NbRhPb (F-43m) by DFT-PBEsol → incompressibility 160 GPa
B3Al2P2Sb3 (#160) by PET-MAD-S 1.6 (machine-learned potential) → incompressibility 91 GPa
SrMg5P4 (#164) by DFT-PBEsol → incompressibility 61 GPa
ScRhAu2 (#123) by DFT-PBEsol → incompressibility 176 GPa
K3La2TbS6 (#12) by DFT-PBEsol → incompressibility 42 GPa
AlB3P2As2 (#35) by DFT-HSE06 → incompressibility 129 GPa
TaRhPt2 (#123) by DFT-PBEsol → incompressibility 297 GPa
Pd4PtAg4 (I4/mmm) by MACE-MPA-0 (machine-learned potential) → incompressibility 121 GPa
Ag2Al2Se3S (#5) by PET-OMAD-S (machine-learned potential) → incompressibility 44 GPa
TiMo3C2P2 (#156) by DFT-HSE06 → incompressibility 248 GPa
YCuHfS4 (#74) by DFT-PBEsol → incompressibility 81 GPa
Zn3Y6Al2In (#71) by PET-OMat-S (machine-learned potential) → incompressibility 60 GPa
B4P2AsSb (#25) by PET-OMAD-S (machine-learned potential) → incompressibility 137 GPa
CaAu4P2 (#166) by MACE-MPA-0 (machine-learned potential) → incompressibility 62 GPa
K2Li2SeS (Imma) by DFT-PBEsol → incompressibility 28 GPa
Mo8Al3B (#89) by MACE-MPA-0 (machine-learned potential) → incompressibility 274 GPa
TaNbRu6 (P4/mmm) by DFT-PBEsol → incompressibility 300 GPa
WPt3In2 (P4/mmm) by PET-OMat-S (machine-learned potential) → incompressibility 166 GPa
RbIrS2 (R-3m) by SOGGA → incompressibility 79 GPa
BaSr4N2Te2 (#12) by DFT-HSE06 → incompressibility 31 GPa
Zr2Nb2CN (#10) by r2SCAN+D3(BJ) → incompressibility 196 GPa
V4AgAlC2 (P-6m2) by PET-OMat-S (machine-learned potential) → incompressibility 152 GPa
SrMg2Bi2 (#164) by PET-OMAD-S (machine-learned potential) → incompressibility 38 GPa
La2Co5PtAl4 (#65) by DFT-r2SCAN (remark: doubtful) → incompressibility 63 GPa
YGe2TaO8 (#119) by MACE-MPA-0 (machine-learned potential) → incompressibility 186 GPa
Rh7Co (Fm-3m) by MACE-MPA-0 (machine-learned potential) (remark: not the ground state) → incompressibility 276 GPa
ScAsO4 (#14) by DFT-r2SCAN → incompressibility 207 GPa
Ti3VC3N (#38) by SevenNet-l3i5 (machine-learned potential) → incompressibility 258 GPa
TiSi2C3 (#156) by DFT-PBEsol → incompressibility 200 GPa
BeZnGe2P2As2 (#1) by DFT-PBEsol → incompressibility 79 GPa
V2Co3 (#139) by DFT-PBEsol → incompressibility 239 GPa
HfZrMoPd (#99) by SevenNet-0 (machine-learned potential) (remark: doubtful: it relaxed to a cell whose proportions differ from the given one's by over 8%) → incompressibility 165 GPa